Computed values

Compound; Space group; System; Functional; Remark; Result
tetragonal Al1 Co2 W1; P4/mmm, #123; (110) surface, 3.8-Å-thick slab; DFT-HSE06; -; DOS near EF (about ±0.2 eV) 0.624 states/eV per atom
monoclinic Mo1 S4 V1; Cm, #8; -; DFT-r2SCAN; -; DOS near EF (about ±0.2 eV) 0.475 states/eV per atom
hexagonal Cu1 Mg3 Si2 Y3; P-62m, #189; (10-10) surface, 6.2-Å-thick slab; DFT-r2SCAN; -; DOS near EF (about ±0.2 eV) 0.539 states/eV per atom
hexagonal Ge2 Pd6 Sb1; P-62m, #189; (10-10) surface, 18.5-Å-thick slab; optB88-vdW; -; DOS near EF (about ±0.2 eV) 0.222 states/eV per atom
Ti2Cr2C3; C2/m; (001) surface, 14.4 Å film; mBEEF; doubtful: the cells may be in different spin or electronic states, so their differences needn't come from the stated change; DOS near EF (about ±0.2 eV) 0.466 states/eV per atom
monoclinic Pd5 Pt1; C2/m, #12; -; r2SCAN+SOC; -; DOS near EF (about ±0.2 eV) 1.868 states/eV per atom
hexagonal Sc6 Te2 Zn1; P-62m, #189; -; r2SCAN+SOC; -; DOS near EF (about ±0.2 eV) 1.062 states/eV per atom
tetragonal Au4 Cu3; I4/mmm, #139; (100) surface, 5.8-Å-thick slab; DFT-PBEsol; doubtful; DOS near EF (about ±0.2 eV) 0.261 states/eV per atom
tetragonal Cr8 N1; P4₂/mnm, #136; (100) surface, 4.1-Å-thick slab; HSE12; -; DOS near EF (about ±0.2 eV) 0.555 states/eV per atom
tetragonal Ir3 Si1; I4/mcm, #140; (101) surface, 8.7-Å-thick slab; DFT-r2SCAN; -; DOS near EF (about ±0.2 eV) 0.713 states/eV per atom
tetragonal Co1 Pd1 Ti1 Zr1; P4mm, #99; (110) surface, 8.3-Å-thick slab; DFT-PBEsol; -; DOS near EF (about ±0.2 eV) 0.893 states/eV per atom
C1 Hf1 Nb1 Sn1; -; (10-10) surface slab, t ≈ 8 Å, outermost Sn atoms replaced with Pb; optB86b-vdW; -; DOS near EF (about ±0.2 eV) 0.734 states/eV per atom
tetragonal Ge1 Si3 V1 W1; P4mm, #99; (110) surface, 4.5-Å-thick slab; DFT (LDA); -; DOS near EF (about ±0.2 eV) 0.766 states/eV per atom
cubic Ir1 V3; Fm-3m, #225; (110) surface, 8.4-Å-thick slab; r2SCAN+rVV10; -; DOS near EF (about ±0.2 eV) 0.844 states/eV per atom
orthorhombic B3 Nb2; Cmcm, #63; (001) surface, 6.2-Å-thick slab; DFT-HSE06; -; DOS near EF (about ±0.2 eV) 0.262 states/eV per atom
CaAuAs; P-6m2; (11-20) surface, 10.8 Å film; HSE12s; -; DOS near EF (about ±0.2 eV) 0.189 states/eV per atom
monoclinic Ag1 Bi1 Ni3 Sn2; Cm, #8; (010) surface, 6.3-Å-thick slab; HISS; -; DOS near EF (about ±0.2 eV) 0.396 states/eV per atom
Hf6ZnSn2; -; (10-10) film, about 13 Å thick (on the ordered crystal's own axes), with In for the outermost Sn; DFT (LDA); doubtful: the average over energy may be far from the value at the Fermi level itself, and can even change the other way; DOS near EF (about ±0.2 eV) 1.247 states/eV per atom
monoclinic Pt1 S4 Se2 Ta2; C2/m, #12; two-dimensional structure, 1L; v2-sregTM; -; DOS near EF (about ±0.2 eV) 0.164 states/eV per atom
Ni2 W1; -; (110) surface slab, ~11 Å thick ({111} of the parent cubic lattice), outermost Ni replaced by Co; DFT-HSE06; -; "DOS near EF (about ±0.2 eV) 0.464 states/eV per atom; electron spin polarization in an energy window around EF -19.77 %; highest spin magnetic moment among all atomic sites 1.778 μ_B"
tetragonal In1 P1 Sr1; P4/nmm, #129; (110) surface, 9.1-Å-thick slab; TASK; doubtful; DOS near EF (about ±0.2 eV) 0.207 states/eV per atom
hexagonal Ba2 Si1 Sn1 Zn2; P-6m2, #187; -; DFT-r2SCAN; -; DOS near EF (about ±0.2 eV) 0.242 states/eV per atom
trigonal Al1 C1 N1 Nb1; P3m1, #156; (11-20) surface, 9.7-Å-thick slab; r2SCAN+SOC; -; DOS near EF (about ±0.2 eV) 0.296 states/eV per atom
rhombohedral Ag3 Au1 In1; R3m, #160; (11-20) surface, 8.9-Å-thick slab; DFT (LDA); -; DOS near EF (about ±0.2 eV) 0.389 states/eV per atom